We ran r2SCAN on HSE06 geometries on Cr_Al in 2H-AlN (charge +2, spin 1/2, about Cs symmetry, nucleus: N with 1 Cr at 1.79 Å and 3 Al at 1.97 to 2.03 Å, 1.79 Å from the atom with the most spin) (remark: in a test radical the isotropic part was over 25% off the all-electron value) and found that its isotropic ¹⁴N hfcc is -4.11 MHz and its ¹⁴N anisotropic hyperfine constant b (A∥ = a + 2b) is 2.10 MHz.

When cadmium impurity atoms dissolved in TaN in P6̄m2 (rich limits from the elemental reference phases or the onset of spontaneous vacancy formation, neglecting secondary compound phases) is calculated with RPBE on r2SCAN geometries (remark: the same calculation in r2SCAN missed its lab check; a structure wasn't relaxed in its final electronic state), the equilibrium activation energy Q for diffusion via Ta vacancies in the Ta-rich limit, measured from its lowest-energy site is 5.86 eV and the N-rich equilibrium activation enthalpy of diffusion via V_Ta, with its most stable site as the zero of energy is 3.97 eV.

When the reaction Nb-O + H2 → Nb-H + H-O of one molecule with one Nb-O bond in amorphous Nb2O5 (at one 1.89 Å bond picked as typical, with the attacked Nb bonded to 7 O, and the leaving O to 2 Nb at an angle of 139° to the bond) is calculated with transition-state theory on r2SCAN+rVV10 (remark: not checked against measurements; a learned potential made the glass; other bonds change too; the search is unsure in glasses with a metal; reducing the cations instead may be far more favourable; the attacked bond doesn't fully break; no tunnelling or back reaction), the common logarithm of the rate constant in s⁻¹ at T = 400 °C, given a molecule neighboring the bond is -2.6, the log10(r/s⁻¹) for the per-bond rate r at 400 °C and an equilibrium gas pressure of 1 bar is -8.5, the common logarithm of the rate constant in s⁻¹ at T = 900 °C, given a molecule neighboring the bond is 3.3 and the log10(r/s⁻¹) for the per-bond rate r at 900 °C and an equilibrium gas pressure of 1 bar is -2.1.

When the Al_Ru-O_i pair in Ru in P6₃/mmc (96-atom host supercell) is calculated with RPBE on rescaled r2SCAN geometries (remark: not checked against measurements; only an order of magnitude, with no vibrational entropy), the log10 of the equilibrium association constant K = [XY]/([X][Y]) in dilute solution at 100 °C (pair and free-solute concentrations per host atom) is 15.3 and the log10 of the equilibrium association constant K = [XY]/([X][Y]) in dilute solution at 400 °C (pair and free-solute concentrations per host atom) is 8.5.

When Gd_Si in HfSiO₄ in I4₁/amd is calculated with DD-RSH-CAM (remark: a charge may not be stable; this method missed its lab check on levels), the PL FWHM (300 K, electron capture, initial charge 0) is 0.99 eV.

We ran TASK on a V_O–H complex near the Si(001)/HfO₂ interface (2.7 Å deep in a-HfO₂ from interface 1 (top (001) surface of Si)) (remark: one site in one model; shallow levels aren't counted; the passivant doesn't stay bonded at the defect; a nearby site is lower; a lower state of another sort isn't counted; includes a wider rearrangement of the stack; its depth differs with its charge) and found that its ground-state charge state in the p-type limit (E_F at the Si VBM) is 3 e and its equilibrium defect charge for the Fermi level at E_C of Si is 1 e.

When the product complex of the gas-phase ligand exchange Ni(Me-amd)2 + SiH2Cl2 → Ni(Me-amd)Cl + SiH2ClN(C(CH3)(NCH3))(CH3) (singlet; Me-amd: N,N'-dimethylacetamidinate) is calculated with PW6B95-D3(BJ)//ωB97X-D3(BJ) (remark: not checked against measurements; spin-contaminated), the enthalpy at 298 K with respect to the infinitely separated reactants is -96.3 kJ/mol.

We ran LDA on r2SCAN+rVV10 geometries on a shorted capacitor of polar (Pca21) Hf0.5Zr0.5O2 (001) on Ti-ended TiN(111) and under Nb-ended NbN(111) (8 cation planes thick, ordered alloy, rock-salt TiN and rock-salt NbN strained to fit the film, abrupt single-domain model, polarization counted from cubic fluorite, at the top electrode) (remark: the same calculation in r2SCAN+rVV10 missed its lab check; an electrode reconstructed; a band edge may be pinned at the Fermi level; electrons in the film probably pin an interface's barrier; includes any change in the interface's bonding) and found that its change in electron barrier height on polarisation reversal (pointing away from the electrode minus towards it) is 0.50 eV.

When gas-phase silyl group transfer between Ti(CH₃)Cl₃ and SiH₂Cl₂ producing Ti(SiHCl₂)(CH₃)Cl₂ and HCl is calculated with CCSD(T)//ωB97X-D3(BJ) (remark: not checked against measurements), the enthalpy change of the reaction at 298 K is 184.8 kJ/mol.

When the aqueous equilibrium [TaO(OH)4(H2O)]⁻ + C6H5NO2 ⇌ [TaO(C6H4NO2)(OH)3]⁻ + 2 H2O (ligand, in any protonation state: picolinate) is calculated with ωB97M-V/SMD//B3LYP-D4 with no outer waters (remark: not checked against measurements, and ωB97M-V/SMD's mean absolute error on binding constants is 9.3 log units), the common logarithm of the reaction equilibrium constant at 25 °C is 8.8 and the standard free energy of reaction (ΔG°_r, 25 °C) is -50.1 kJ/mol.

When an unsupported (100) film with a thickness of 1.22 nm, made of PtAl in P2₁3 (10 atomic layers, both surfaces ending in Al/Pt, truncated 0.92 Å above the next Al/Pt layer, ordered top-side Cl adsorbate layer, 4.2 × 10¹⁴ atoms/cm²) is calculated with r²SCAN (remark: not checked against measurements), the surface binding energy per adsorbed Cl atom with respect to ½ Cl₂ (negative if favourable, not ZPE-corrected) is -2.18 eV.

When an O atom (bonded to 3 In and 1 Zn; 3.05 Å from the defect) at an O vacancy (charge +2; the missing O was bonded to 2 In and 1 Ga; nearest metals Ga at 2.2 Å, In at 2.3 Å, In at 2.4 Å, Zn at 3.0 Å and In at 3.0 Å) in amorphous In-Ga-Zn oxide (In:Ga:Zn = 4:1:1) is calculated with r²SCAN (remark: such values missed their lab check; a learned potential made the glass; includes a lasting rearrangement of the glass), the ¹⁷O NMR quadrupolar coupling parameter C_Q is 4.44 MHz and the electric field gradient asymmetry parameter is 0.77.

When the (Hf_Al + V_O) complex in rhombohedral perovskite LaAlO₃ (charge +1, atom: O with 1 Al at 1.86 Å, 1 Hf at 2.01 Å and 4 La at 2.59 to 2.93 Å, 2.0 Å from the defect) is calculated with r2SCAN ΔSCF (remark: such values missed their lab check), the O 1s core-electron binding energy shift (ΔCEBE) relative to the pristine lattice is 0.44 eV, the initial-state contribution to the O 1s core-level shift relative to the perfect crystal is 0.63 eV and the final-state contribution to the O 1s core-level shift relative to the perfect crystal is -0.19 eV.

When an O atom (bonded to 1 In and 3 Zn; 3.30 Å from the defect) at interstitial H (charge -1; as a hydroxyl; nearest metals Zn at 2.5 Å, In at 2.5 Å, Zn at 2.5 Å, In at 2.6 Å and Zn at 2.6 Å) in non-crystalline InGaZnO₄ formed by cooling at 3 kelvin per picosecond is calculated with r²SCAN (remark: such values missed their lab check; a learned potential made the glass; it may ionize in a larger cell; metals trap two of the electrons, and in HSE06 such forms are almost never as stable as charge +1; includes a lasting rearrangement of the glass), the ¹⁷O NMR quadrupolar coupling parameter C_Q is 4.22 MHz and the electric field gradient asymmetry parameter is 0.39.

When the reaction Sc(MeCp)* + H* → Sc* + MeCpH* on Sc/Si-terminated ScSi(010) (axes c < a < b) (MeCpH: 1-methylcyclopentadiene) is calculated with rev-vdW-DF2 (remark: this method puts whole depositions too far uphill), the reaction energy for separately adsorbed reactants and products is 1.76 eV.

We ran r2SCAN with half a core hole on an O atom (neighbours Ga at 1.86 Å (which has 3 O), Zn at 1.96 Å (4 O), Zn at 2.02 Å (5 O), Zn at 2.03 Å (5 O); 2.9 Å from the defect) at an O vacancy (charge 0; the missing O was bonded to 1 In, 1 Ga and 2 Zn; nearest metals Ga at 1.4 Å, Zn at 1.6 Å, Zn at 1.7 Å, In at 2.7 Å and Zn at 3.3 Å) in amorphous oxide with a metal composition of In:Ga:Zn = 5:1:6 (smeared by 1 eV, energy axis anchored to the peak position measured for ZnO) (remark: such values missed their lab check; a learned potential made the glass) and found that its oxygen K-edge XAS onset (0.25 Mb cross-section threshold) is 532.19 eV, its absorption-weighted mean photon energy ⟨E⟩ at the O K edge from 528 to 548 eV is 538.95 eV and its energy of the sole O K-edge XANES peak is 537.6 eV.

When the recoil ejection of F from the surface of initially bare diamond(100), with symmetric dimers (2×1), then modified (added F: 2.0 per nm²) (F recoil perpendicular to and away from the surface, outermost site, 1 F–C surface bond, cell area 1.01 nm², 0 K) is calculated with r²SCAN (remark: this method missed its lab check on differences between elements' cohesive energies), the unrelaxed removal energy of neutral F (all atoms fixed) is 5.04 eV.

When GaAs(110) with one OH on each top Ga and one H on each top As, with adsorbed WF₆ (coverage 0.74 per nm², reacted: WOF6 (with O from the surface, on Ga)) is calculated with rev-vdW-DF2//r2SCAN+rVV10 (remark: not checked against measurements; the surface is metastable, as it has a lower form; other products may be lower), the energy change on reactive adsorption of the gas-phase molecule (negative if exothermic) is -1.22 eV.

We ran PBEsol on the band of the Si-O stretch of OH bonded to Hf and Si (one mode per cell) at the reacting site before the step O-HfCl3* + tBuOH → O-HfCl2(OtBu)* + HCl (earlier: HfCl4 binds at O-H and loses Cl as HCl) on α-cristobalite SiO2(101) with 4.9 single silanols per nm² (1.6 nm² cell) (remark: not checked against measurements; less sure, as it couples to atoms that were held; rough, from few k-points) and found that its infrared intensity per cell, sum of the two in-plane polarizations is 280 km/mol.

When nitrogen interstitial at the 30-degree Si-core basal-plane Shockley partial in SiC in P6₃mc (4H polytype, Burgers vector 1/3⟨1-100⟩, line along ⟨11-20⟩, glide plane (0001), core structure: glide set, with its core atoms paired along the line, one defect per 12.3 Å of line) is calculated with r²SCAN, the distance between N and its closest neighboring atom at the core, charge +1 is 1.45 Å, the Loewdin partial charge of the nitrogen atom at the dislocation core, for overall defect charge +1 is -0.73 e, the distance of the lowest-energy site from the dislocation core centre, charge state +1 is 1.3 Å and the excess Voronoi cell volume in the defect-free core at its preferred segregation site (charge state +1) is 2.5 %.

When the reactant complex of the gas-phase protolysis TiCp(OH)Cl2 + H2O → TiCp(OH)2Cl + HCl (singlet state) is calculated with r2SCAN-D4//ωB97X-D3(BJ) (remark: not checked against measurements), the enthalpy at 298 K with respect to the infinitely separated reactants is -35.2 kJ/mol.

When a kink in the step along [011] on the (100) surface of Co in Fm-3m (unreconstructed, from the vicinal (11 -2 1) surface with kinks 7.3 Å apart and terraces 9.0 Å wide, mean over the Co atoms with 8 neighbours within 2.94 Å) is calculated with PBEsol, the displacement u_⊥ from the bulk lattice site (normal to the vicinal plane, positive outwards) is -0.06 Å, the mean bond-length relaxation (d − d_bulk)/d_bulk is -1.0 %, the occupied d-band center relative to the Fermi level is -2.07 eV and the on-site magnetic moment m is 1.81 μB.

When the bound Ar–vacancy pair, with the vacancy on the Si site, in RuSi in Pm3̄m (Ar coordinated by 8 Ru and 6 Si) is calculated with r²SCAN (remark: not checked against measurements; the small cell strains the interstitial, raising its energy), the interstitial Ar–vacancy binding energy without zero-point correction (positive = attractive) is 6.28 eV and the E_bind(Ar_i–vacancy) incl. ZPE (attraction positive) is 6.28 eV.

We ran r²SCAN on the (Ga_Mg + N_O) complex in rock salt MgO (most stable configuration of each charge state) (remark: not checked against measurements) and found that its lowest principal elastic dipole moment at charge 0 (positive sign: defect expands the lattice) is 0.6 eV, its P_2 (q = 0), elastic dipole tensor eigenvalue with P_1 ≤ P_2 ≤ P_3 (positive for expansion) is 2.6 eV and its elastic dipole tensor, max. principal value (q = 0, > 0 for expansion) is 2.6 eV.